Calculated properties

We ran optB86b-vdW on La2Pt2SbAs in C2/m (remark: doubtful: it includes the strain energy of another functional's geometry) and found that its mixing energy relative to LaPtAs and LaPtSb in the P63/mmc structure is 6.198 meV per atom.